Calculated properties

formula & symmetry & theory & result \\
\hline
AgIn & P-6m2 & DFT-PBE & D(E) averaged from about 0.2 eV below to about 0.2 eV above E$_{F}$ 0.307 states/eV per atom; average v$_{F}$ 11.22 10⁵ m/s \\
PtAuCu$_{2}$Zn$_{4}$ & Pmmm & DFT-PBE & D(E) averaged from about 0.2 eV below to about 0.2 eV above E$_{F}$ 0.275 states/eV per atom \\